crystal & symmetry & system & method & remark & result & measured \\
\hline
TlMnSbI6 & P312 & (11-20) surface, 11.3 Å film & DFT-HSE06 & - & largest spin moment on one atom 4.661 μB & - \\
ScTi2VO6 & R3 & neutral Ti self-interstitial, 40-site supercell, all Δμ = 0 relative to the elemental phases & DFT-PBEsol & - & defect formation energy 0.5 eV & - \\
V7Ni6 & R-3m & vanadium-site Hf (6-fold site), 1-in-28 replacement & DFT-r2SCAN & - & lattice constant a 4.665 Å; lattice constant c 24.96 Å; mean distance from the doped site to its 6 nearest neighbours 2.469 Å; change in volume per atom 1.315 % & - \\
Pd2SnSe3 & P-3m1 & - & r2SCAN+SOC & - & density of states within about 0.4 eV of the Fermi level 0.487 states/eV per atom & - \\
D019 MoIr3 & - & Mo-site Ti, 1-in-6 replacement & TM & - & density of states within about 0.4 eV of the Fermi level 0.557 states/eV per atom & - \\
Mg2CrAl3S8 & R-3m & - & TPSSh & - & computed widest gap near the Fermi level 2.381 eV; computed gap between filled and empty levels 2.381 eV; largest spin moment on one atom 2.968 μB & - \\
SrCo2O3 & Cmmm & - & DFT-HSE06 & - & volume 13 Å³ per atom & - \\
TaNbW2 & P4/mmm & - & DFT (LDA) & - & density of states within about 0.2 eV of the Fermi level 0.687 states/eV per atom; mean Fermi velocity 6.643 10⁵ m/s & - \\
Sn3Ge2Si7 & Pm & Ge-site P (next to 3 Si and 1 Sn), 1-in-8 replacement & DFT-r2SCAN & - & lattice constant a 7.086 Å; lattice constant b 4.069 Å; lattice constant c 9.859 Å; mean distance from the doped site to its 4 nearest neighbours 2.428 Å; change in volume per atom -0.345 % & - \\
tetradymite-type Sb2SeTe2 & R-3m & Sb-site As, doped with 3.85% arsenic & rVV10 & - & computed gap between filled and empty levels 0.115 eV & - \\
ZrTi2TaN4 & P2/m & - & DFT-r2SCAN & - & density of states within about 0.4 eV of the Fermi level 0.401 states/eV per atom & - \\
Sc5SbTe5 & P-1 & neutral Te vacancy (site 3 of 3), 33-site supercell, all Δμ = 0 relative to the elemental phases & DFT-HSE06 & doubtful: it includes the strain energy of another functional's geometry & defect formation energy 4.0 eV & - \\
BiSeBr (bismuth selenobromide) & - & 2D slab & HSE12s & doubtful & electron affinity 5.0 eV & - \\
AlSCl & P2_1/m & neutral Cl self-interstitial, 48-atom supercell & HSE06+D3(BJ) & doubtful & computed widest gap near the Fermi level 3.635 eV; computed gap between filled and empty levels 0.255 eV; net spin moment of the cell 1 μB; largest spin moment on one atom 0.217 μB & - \\
ZrP & R3m & neutral P vacancy (site 1 of 2), 28-atom cell, P-rich & PET-OMAD-S (machine-learned potential) & - & defect formation energy 3.3 eV & - \\
Gd2Ti2O7 (gadolinium titanate) & Fd-3m & Gd-site Y, 1-in-8 replacement & HSEsol & - & computed widest gap near the Fermi level 4.495 eV; computed gap between filled and empty levels 4.495 eV; net spin moment of the cell 49 μB; largest spin moment on one atom 6.903 μB & undoped Gd2Ti2O7 (cubic pyrochlore, Fd-3m): band gap 3.5 eV \\
HfGeSi2O8 & Immm & neutral Si on the Hf site, 48-site supercell, all Δμ = 0 relative to the elemental phases & DFT-HSE06 & doubtful: it includes the strain energy of another functional's geometry & defect formation energy 1.9 eV & - \\
RuTlTeO6 & P312 & neutral He interstitial, 27-site supercell, all Δμ = 0 relative to the elemental phases & DFT-r2SCAN & doubtful: it includes the strain energy of another functional's geometry & defect formation energy 0.8 eV & - \\
Y2Ni2Cu3 & C2/m & (100) surface, 8.8 Å film & DFT-PBEsol & - & work function 3.1 eV & - \\
Sc2NiGa & P4/mmm & - & HISS & - & density of states within about 0.4 eV of the Fermi level 0.407 states/eV per atom & - \\
Ba2Y2Ge2O & I4/mmm & (100) slab, slab thickness = 7.0 Å & DFT-HSE06 & - & computed band gap 0.0 eV & - \\
Hf3InP & Cmcm & - & DFT-r2SCAN & - & energy of formation -0.7 eV per atom & - \\
ScRh3 & Pm-3m & (311) surface, 7.0 Å film & DFT (LDA) & - & computed band gap 0.0 eV & - \\
TiAl3-type Pd3In & I4/mmm & Sn substituting for Pd (site 2 of 2), 1 in 24 & DFT-HSE06 & - & density of states within about 0.4 eV of the Fermi level 0.279 states/eV per atom & - \\